Computed values

## Rb<sub>2</sub>Sc<sub>2</sub>Bi<sub>2</sub>Se [I4/mmm, no. 139], neutral antisite Sc on the Bi sublattice (Sc<sub>Bi</sub>), supercell of 35 atoms
hybrid DFT (HSE06) results
remark: doubtful: the average over energy may be far from the value at the Fermi level itself, and can even change the other way
average DOS within approximately ±0.4 eV of the Fermi level: 0.173 states/eV per atom